Computed values

Formula & Case & Theory & Remark & ⁷¹Ga quadrupolar coupling constant C_Q [MHz] \\
\hline
amorphous Ga-Zn oxide (Ga:Zn = 2:1) & Ga atom (bonded to 4 O and 1 H; to 4 O without the defect; 1.75 Å from the defect) at an O vacancy with one H 3.6 Å away (charge -1; as H on metal; the missing O was bonded to 2 Ga and 1 Zn; the metals nearest to the vacant site are Ga at 1.5 Å, Ga at 1.6 Å, Zn at 2.1 Å, Ga at 3.2 Å and Ga at 3.2 Å) & LAK on r²SCAN geometries & such values missed their lab check; a learned potential made the glass; metals trap two of the electrons; includes a lasting rearrangement of the glass & -18.8 \\